Computed values

Compound & Space group & Case & Theory & Remark & Result \\
\hline
monoclinic SrCuBiS3 (0 0 1) & P2_1/m & film thickness 8.4 Å & PBEsol+D3(BJ) & - & ionization potential 4.6 eV \\
monoclinic GaAl5As4Sb2 & P2 & Se_As defect (site 3 of 3), dopant: Se, 12.5% & r2SCAN & - & lattice constant a 5.868 Å; lattice constant b 5.876 Å; lattice constant c 9.175 Å; mean distance from the doped site to its 4 nearest neighbours 2.565 Å; change in volume per atom 0.649 % \\
monoclinic MnPdO4 & P2_1/c & Pt_Pd defect, 1/6 substitution & r²SCAN+rVV10 & - & net spin moment of the cell 0.000 μB; largest spin moment on one atom 2.519 μB \\
tetragonal Pt4Ag (1 0 1) & I4/m & film thickness 9.9 Å & HSE06 & - & work function 5.1 eV \\
CaYRh4Ge4 & Cmmm & Co substituting for Rh, 1 in 12 & LDA & - & density of states within about 0.4 eV of the Fermi level 0.476 states/eV per atom \\
L21 NbCo2Al (1 1 0) & - & film thickness 8.3 Å & r2SCAN & - & net moment 0.3 μB per atom \\
tetragonal Cs2CuAuCl2Br4 (1 0 0) & I4/mmm & film thickness 11.2 Å & HSEsol & - & ionization potential 6.5 eV \\
orthorhombic Ti5TaAl6 & Cmmm & vanadium at the titanium position (next to 8 Al, 1 Ta and 3 Ti), 1/15 substitution & LDA & doubtful: it includes the strain energy of another functional's geometry & substitution energy 0.5 eV \\
triclinic TlCr5Se8 & P-1 & - & r2SCAN & - & lattice constant a 3.667 Å; lattice constant b 9.087 Å; lattice constant c 9.648 Å \\
tetragonal MnFe8 (1 1 0) & I4/mmm & film thickness 5.9 Å & PBEsol & - & density of states within about 0.2 eV of the Fermi level 1.413 states/eV per atom; spin polarisation near the Fermi level 6.50 %; largest spin moment on one atom 2.447 μB \\
cubic Cs2TaBr6 & Fm-3m & V_Ta⁰ defect, 36-atom supercell & r2SCAN & - & mean outward shift of the defect site's first shell of neighbours 0.458 Å; largest shift of a host atom 0.458 Å \\
monoclinic CaPd4Au8 & C2/m & O_i⁰ defect, 26-atom supercell, referenced to the pure elements & r2SCAN & - & defect formation energy -0.5 eV \\
cubic Ag3Te (3 1 1) & Pm-3m & film thickness 7.7 Å & PBEsol & - & electron affinity 4.9 eV \\
rhombohedral Sn4P5N3 & R3 & - & WC & doubtful: it includes the strain energy of another functional's geometry & energy of mixing from SnN2 and SnP2 in the Pa-3 structure 70.07 meV/atom \\
La3PdSn3Ge2 & P31m & neutral Sn vacancy, 27-atom cell, from the pure elements & LDA & doubtful: it includes the strain energy of another functional's geometry & defect formation energy 1.4 eV \\
tetragonal AgZn2Ga & P4/mmm & - & HSE06 & doubtful: the k-mesh, or the interpolation on it, may be too coarse & density of states within about 0.4 eV of the Fermi level 0.235 states/eV per atom \\